DFT results

At the r²SCAN+rVV10 level, Th2AsN2 (space group P-3m1, No. 164) (remark: the magnetic order is undecided) shows a largest atomic moment of 0.24 μB, a magnetisation of 0.00 T, a size of the spin polarisation at Fermi level of 0.0 % and a lead of parallel spins over the best other order of -1 meV per magnetic atom.

According to DFT-PBE, EuRh2Be3 (space group P6/mmm, No. 191) has a largest atomic moment of 6.69 μB, a magnetisation of 0.96 T, a size of the spin polarisation at Fermi level of 66 % and a lead of parallel spins over the best other order of 5 meV per magnetic atom.

According to DFT-r2SCAN, YCo2Ge2 (space group I4/mmm, No. 139) has a largest atomic moment of 0.92 μB, a magnetisation of 0.00 T, a size of the spin polarisation at Fermi level of 0.0 % and a lead of parallel spins over the best other order of -30 meV per magnetic atom.

According to DFT-r2SCAN, NiSe (space group P4/nmm, No. 129) has a largest atomic moment of 0.79 μB, a magnetisation of 0.00 T, a size of the spin polarisation at Fermi level of 0.0 % and a lead of parallel spins over the best other order of -23 meV per magnetic atom.

According to r²SCAN+U, Cs3Cr2F12 (space group Cm, No. 8) (remark: the magnetic order is undecided) has a largest atomic moment of 1.44 μB, a magnetisation of 0.00 T and a size of the spin polarisation at Fermi level of 0.0 %.

According to r²SCAN+rVV10, GdBiSe3 (space group Pnma, No. 62) has a largest atomic moment of 7.00 μB, a magnetisation of 0.00 T and a lead of parallel spins over the best other order of -1 meV per magnetic atom.

According to r²SCAN+U, K3Co4O8 (space group P4mm, No. 99) has a largest atomic moment of 2.63 μB, a magnetisation of 0.01 T and a size of the spin polarisation at Fermi level of 30 %.

According to DFT-r2SCAN, Cr2CCl2 (space group P-3m1, No. 164) has a largest atomic moment of 2.39 μB and a magnetisation of 0.00 T.

According to r²SCAN+U, KDy2NiO5 (space group Pnma, No. 62) (remark: 4f moments left out; the magnetic order is undecided) has a largest atomic moment of 0.93 μB, a magnetisation of 0.10 T and a lead of parallel spins over the best other order of 0.0 meV per magnetic atom.

At the DFT-r2SCAN level, BaRu2O5Cl2 (space group C2, No. 5) shows a largest atomic moment of 1.09 μB, a magnetisation of 0.00 T and a lead of parallel spins over the best other order of -195 meV per magnetic atom.

According to DFT-r2SCAN, johannsenite (CaMnSi2O6) has a largest atomic moment of 4.18 μB, a magnetisation of 0.00 T and a lead of parallel spins over the best other order of -13 meV per magnetic atom.

According to DFT-r2SCAN, GdZn2In (space group Pmma, No. 51) has a largest atomic moment of 7.20 μB, a magnetisation of 0.00 T, a size of the spin polarisation at Fermi level of 0.0 % and a lead of parallel spins over the best other order of -26 meV per magnetic atom.